Computed values

KNbO3 (P4mm), +2.4% uniaxial strain along [100] by r²SCAN+D3(BJ) -> E_strain 7.620 meV/atom, uniaxial stress (tension positive) 7.844 GPa
HfSe2, sheet, +1% biaxial strain in its plane by PBE -> E_strain 2.193 meV/atom, mean in-plane stress (σxx + σyy)/2 (negative in compression) 0.838 N/m
Fe3Co (Cmmm), +1.6% uniaxial strain along [100], other dimensions held by MACE-MPA-0 (machine-learned potential) -> E_strain 2.768 meV/atom, uniaxial stress (tension positive) 4.645 GPa
HfTi3O8 (Cmmm), +0.75% isotropic strain within the (010) plane by CHGNet 0.3.0 (machine-learned potential) -> E_strain 2.085 meV/atom, mean in-plane stress (negative in compression) 3.912 GPa
chalcopyrite ZnGeAs2 (I-42d), +1% uniaxial strain along [001] by PET-OMat-S (machine-learned potential) -> E_strain 0.505 meV/atom, uniaxial stress (tension positive) 0.689 GPa
TiSSe, sheet, uniaxial strain εyy = -1.2%, y in-plane and ⊥ shortest lattice vector by GFN1-xTB (tight binding) -> E_strain 0.782 meV/atom, uniaxial stress (tension positive) -0.476 N/m
Ta3VO10 (Amm2), +0.8% isotropic strain within the (001) plane by PET-OMAD-S (machine-learned potential) -> E_strain 1.113 meV/atom, mean in-plane stress (negative in compression) 1.363 GPa
Nb2O5 (Cmmm), uniaxial [001] strain of -1% by PBEsol -> E_strain 2.682 meV/atom, uniaxial stress (tension positive) -6.160 GPa
zinc-blende CdO, +1.5% isotropic strain within the (001) plane by PET-OMat-S (machine-learned potential) -> E_strain 1.286 meV/atom, mean in-plane stress (negative in compression) 0.799 GPa
FePtNi2 (Pmmm), +0.8% biaxial strain in the (001) plane by EAM (force field) -> E_strain 1.411 meV/atom, mean in-plane stress (negative in compression) 2.438 GPa
In2GaAlN4 (Cm), uniaxial [100] strain of +1.5% by GFN1-xTB (tight binding) -> E_strain 1.224 meV/atom, uniaxial stress (tension positive) 1.730 GPa
zinc-blende CdTe (F-43m), -0.5% biaxial strain in the (110) plane by PBE -> E_strain 0.357 meV/atom, mean in-plane stress (negative in compression) -0.314 GPa
ScAuSi (P-6m2), -1.5% biaxial strain in the (0001) plane by AM05 -> E_strain 7.939 meV/atom, mean in-plane stress (negative in compression) -5.003 GPa
Co3NiSi8 (R-3m), -2% biaxial strain in the (0001) plane by MACE-MPA-0 (machine-learned potential) -> E_strain 12.06 meV/atom, mean in-plane stress (negative in compression) -7.377 GPa
Ta3Nb2C5 (C2/m), +1% isotropic strain within the (001) plane by MACE-MPA-0 (machine-learned potential) -> E_strain 4.871 meV/atom, mean in-plane stress (negative in compression) 6.787 GPa
In5PAs4 (I-4m2), +1.5% isotropic strain within the (001) plane by PBE -> E_strain 2.730 meV/atom, mean in-plane stress (negative in compression) 1.011 GPa
Ge5Si7 (P3m1), (10-10)-plane biaxial strain: -1.5%, cell clamped out of plane by GFN1-xTB (tight binding) -> E_strain 6.376 meV/atom, mean in-plane stress (negative in compression) -3.066 GPa
zabuyelite (Li2CO3) (C2/c), +2.4% biaxial strain in the (001) plane, other dimensions held by PBEsol -> E_strain 5.857 meV/atom, mean in-plane stress (negative in compression) 4.436 GPa
HgZnSe2 (P3m1), uniaxial [1-100] strain of -2.4% by PW91 -> E_strain 1.701 meV/atom, uniaxial stress (tension positive) -0.879 GPa
TaW7 (C2/m), (001)-plane biaxial strain: -2.25%, cell clamped out of plane by GFN1-xTB (tight binding) -> E_strain 47.13 meV/atom, mean in-plane stress (negative in compression) -22.16 GPa
CdZnTe2 (P3m1), uniaxial [11-20] strain of -0.75% by PBEsol -> E_strain 0.302 meV/atom, uniaxial stress (tension positive) -0.372 GPa
Ge3SiO8 (P2), +1% biaxial strain in the (001) plane by PBE -> E_strain 2.184 meV/atom, mean in-plane stress (negative in compression) 4.146 GPa
LiC (Immm), +4.5% biaxial strain in the (001) plane by PBE+D3(BJ) -> E_strain 17.93 meV/atom, mean in-plane stress (negative in compression) 5.251 GPa
BAlNP (R3m), +2% isotropic strain within the (0001) plane by PBEsol -> E_strain 11.71 meV/atom, mean in-plane stress (negative in compression) 8.021 GPa
In4GaAlN6 (Cm), -1% uniaxial strain along [001] by PET-OMAD-S (machine-learned potential) -> E_strain 0.676 meV/atom, uniaxial stress (tension positive) -1.593 GPa
SiGe (P3m1), +0.75% uniaxial strain along [0001] by GFN1-xTB (tight binding) -> E_strain 0.553 meV/atom, uniaxial stress (tension positive) 1.001 GPa
SrHfSb2Te2 (P4mm), -0.75% isotropic strain within the (100) plane by PET-OMAD-S+D3(BJ) (machine-learned potential) -> E_strain 0.719 meV/atom, mean in-plane stress (negative in compression) -0.542 GPa
In3P2As (Cm), -2% isotropic strain within the (001) plane by PBEsol -> E_strain 8.284 meV/atom, mean in-plane stress (negative in compression) -2.534 GPa
Ni6Al7In2 (R3), uniaxial [1-100] strain of +1.2% by PET-OMAD-S (machine-learned potential) -> E_strain 1.163 meV/atom, uniaxial stress (tension positive) 2.149 GPa
NiAl2 (P-3m1), uniaxial [0001] strain of -2.4% by EAM (force field) -> E_strain 5.322 meV/atom, uniaxial stress (tension positive) -5.370 GPa
IrPtO4 (P-3m1), +1.6% isotropic strain within the (0001) plane by PBE+D3(BJ) (remark: doubtful) -> E_strain 8.165 meV/atom
CoAuSi4 (R-3m), (10-10)-plane biaxial strain: +1.6%, cell clamped out of plane by PBE (remark: doubtful) -> E_strain 6.584 meV/atom